{"compound": "monoclinic HfO2", "space_group": "P21/c", "system": "N on O's site, charge 0, spin 1/2, on the O site with 3 Hf at a mean 2.08 Å, about C1 symmetry, nucleus: Hf with 6 O at 2.03 to 2.25 Å and 1 N at 2.18 Å, 2.18 Å from the atom with the most spin", "method": "PBEsol on HSE06 geometries", "remark": "this charge is never the stable one; the isotropic part lacks core polarization", "isotropic ¹⁷⁷Hf hyperfine coupling a [MHz]": -16.1, "axial ¹⁷⁷Hf hyperfine coupling b (A∥ = a + 2b) [MHz]": -0.47}